Ba₉N₂Pb₃ [P-3m1, No. 164]; HSE06; theoretical band gap including spin-orbit coupling 0.00 eV
LaZn5Ga7 [Imm2]; r2SCAN; imaginary dielectric function ε_2 (interband only) at 3 eV 14; imaginary dielectric function ε_2 (interband only) at 5 eV 3.7
Ge₂P₂Sr [P4₂mc, No. 105]; r2SCAN; Ge 4s PDOS per atom integrated over occupied states 1.3; occupied Ge 4s band centre relative to the VBM -9.51 eV; Ge 4p PDOS per atom integrated over occupied states 2.6; P 3p PDOS per atom integrated over occupied states 4.1; occupied P 3p band centre relative to the VBM -2.74 eV
vanadium triiodide [C2/c, No. 15]; r²SCAN+U+rVV10; enthalpy of formation -0.56 eV per atom; vs lab value: VI3 (BiI3 type, R-3): formation enthalpy -67 kcal/mol, or -0.726 eV/atom (298 K)